Simulation summary

Crystal & Case & Theory & Remark & Result \\
\hline
hexagonal La$_{2}$O$_{3}$(0001) hydroxylated to 10.0 OH groups/nm² & O atom (in ClMoO2; bonded to Mo, and to La of the surface; accepting an H bond from O) of the adsorbed product of the step O-H* + MoO2Cl2 → O-MoO2Cl* + HCl, 0.83 nm⁻² coverage & r2SCAN+rVV10 & one of several forms of this termination; the surface is metastable, as it has a lower form; the product may have lower forms & O–Mo bond length 1.75 Å; length of the O-La bond to the substrate 2.70 Å; H···A contact length of the accepted hydrogen bond (D = O) 2.12 Å; vertical distance above the highest heavy atom of the adsorbate-free surface 0.9 Å \\
Mo(110) surface with a 1/2 ML (2×1) oxygen overlayer in threefold sites & O atom (bonded to Mo, and to 3 Mo of the surface) of intact adsorbed MoO2Cl2, 0.89 nm⁻² coverage & r2SCAN+rVV10 & partly dissociated, with a bond stretched by over 18% & O–Mo bond length 2.07 Å; shortest adsorbate–surface O–Mo distance 2.04 Å; maximum O–Mo bond distance to the substrate 2.20 Å; vertical distance above the highest heavy atom of the adsorbate-free surface 0.2 Å \\
adsorbate-free β-Ga$_{2}$O$_{3}$(010) & O atom (in ClMoO2; bonded to Mo) of the adsorbed product of the step MoO2Cl2 → MoO2Cl* + Cl*, 0.73 nm⁻² coverage & r2SCAN+rVV10 & the surface is metastable, as it has a lower form; the product may have lower forms & O–Mo bond length 1.67 Å; vertical distance above the highest heavy atom of the adsorbate-free surface 2.9 Å \\
amorphous InGaZnO$_{4}$ with a surface OH density of 6.9 nm⁻² & O atom (in MoO2; bonded to Mo; accepting an H bond from O; one of 2 alike) of the adsorbed product of the step O-H* + O-MoO2Cl* → (O)2MoO2* + HCl (earlier: MoO2Cl2 binds at O-H and loses Cl as HCl), 0.86 nm⁻² coverage & r2SCAN+rVV10 & one small patch, and a learned potential made the glass; the surface is metastable, as it has a lower form; the product may have lower forms & O–Mo bond length 1.73 Å; H···A contact length of the accepted hydrogen bond (D = O) 1.92 Å; vertical distance above the highest heavy atom of the adsorbate-free surface -0.9 Å \\
(101) surface of α-cristobalite SiO$_{2}$ with a single-silanol density of 4.9 nm⁻² & O atom (in Cl2HMoO2; bonded to Mo) of the adsorbed product of the step O-MoOCl3* + H2O → O-MoOCl2(OH)* + HCl (earlier: MoOCl4 binds at O-H and loses Cl as HCl), 0.61 nm⁻² coverage & r2SCAN+rVV10 & the product may have lower forms & O–Mo bond length 1.65 Å; vertical distance above the highest heavy atom of the adsorbate-free surface 2.8 Å \\
pristine Ru(0001) & O atom (in Cl3MoO; bonded to Mo, and to Ru of the surface) of the adsorbed product of the step MoOCl4 → MoOCl3* + Cl*, 0.99 nm⁻² coverage & r2SCAN+rVV10 & the product may have lower forms & O–Mo bond length 1.78 Å; length of the O-Ru bond to the substrate 2.06 Å; vertical distance above the highest heavy atom of the adsorbate-free surface 2.1 Å \\
amorphous HfO$_{2}$ with a surface OH density of 6.7 nm⁻² & O atom (in ClMoO2; bonded to Mo) of the adsorbed product of the step O-H* + MoO2Cl2 → O-MoO2Cl* + HCl, 0.84 nm⁻² coverage & r2SCAN+rVV10 & one small patch, and a learned potential made the glass; the product may have lower forms & O–Mo bond length 1.68 Å; vertical distance above the highest heavy atom of the adsorbate-free surface 1.5 Å \\
bare TiSi$_{2}$ (001) substrate (C54 phase) & O atom (in ClMoO2; bonded to Mo, and to Si and Ti of the surface) of reacted MoO2Cl2 (split into ClMoO2 (on Si and Ti) and Cl (on Ti)), 0.64 nm⁻² coverage & r2SCAN+rVV10 & the thin slab distorts; the surface is metastable, as it has a lower form; other products may be lower & O–Mo bond length 1.97 Å; length of the O-Si bond to the substrate 1.85 Å; length of the O-Ti bond to the substrate 2.15 Å; vertical distance above the highest heavy atom of the adsorbate-free surface 1.4 Å \\
(0001)-oriented α-Al$_{2}$O$_{3}$ with its surface hydroxylated to 15.3 bridging OH per nm² & O atom (in Cl3MoO; bonded to Mo) of the adsorbed product of the step O-H* + MoOCl4 → O-MoOCl3* + HCl, 0.73 nm⁻² coverage & r2SCAN+rVV10 & the product may have lower forms & O–Mo bond length 1.67 Å; vertical distance above the highest heavy atom of the adsorbate-free surface 2.3 Å \\
clean wurtzite ZnO(10-10) & O atom (in ClMoO2; bonded to Mo) of the adsorbed product of the step MoO2Cl2 → MoO2Cl* + Cl*, 0.75 nm⁻² coverage & r2SCAN+rVV10 & the product may have lower forms & O–Mo bond length 1.66 Å; vertical distance above the highest heavy atom of the adsorbate-free surface 2.8 Å \\
clean anatase TiO$_{2}$(101) & O atom (in ClMoO2; bonded to Mo) of the adsorbed product of the step MoO2Cl2 → MoO2Cl* + Cl*, 0.86 nm⁻² coverage & r2SCAN+rVV10 & the product may have lower forms & O–Mo bond length 1.67 Å; vertical distance above the highest heavy atom of the adsorbate-free surface 2.9 Å \\
bare Co(0001) & O atom (bonded to Mo, and to Co of the surface) of intact adsorbed MoO2Cl2, coverage 1.19 per nm² & r2SCAN+rVV10 & partly dissociated, with a bond stretched by over 18%; at best metastable, as a reacted form is lower & O–Mo bond length 1.75 Å; length of the O-Co bond to the substrate 2.05 Å; vertical distance above the highest heavy atom of the adsorbate-free surface 2.2 Å \\